Computed values

the study of adsorption in HSE06+D4 (starting from r2SCAN's structures) predicts that the (0001) surface of MnHfW3O12 (R-3) (slab: large) has an adsorption energy E<sub>ads</sub> of OH calculated using HSE06 with the D4 dispersion correction of 0.58 eV.
the study of adsorption in HSE06+D4 (starting from r2SCAN's structures) gives the (100) surface of Cr<sub>3</sub>Mo<sub>2</sub>O<sub>12</sub> (Pbcn) (slab: large) an adsorption energy E<sub>ads</sub> of OH calculated using HSE06 with the D4 dispersion correction of 2.23 eV.
the study of adsorption in HSE06+D4 (starting from r2SCAN's structures) predicts that the (0001) surface of Ba<sub>5</sub>Ta<sub>4</sub>O<sub>15</sub> (P-3m1) (slab: large) (remark: at this coverage) has an adsorption energy E<sub>ads</sub> of OH calculated using HSE06 with the D4 dispersion correction of 2.80 eV.
the study of adsorption in HSE06+D4 (starting from r2SCAN's structures) predicts that the (010) surface of AgGaV<sub>2</sub>O<sub>7</sub> (P2<sub>1</sub>/c) (slab: large) has an adsorption energy E<sub>ads</sub> of OH calculated using HSE06 with the D4 dispersion correction of 1.80 eV.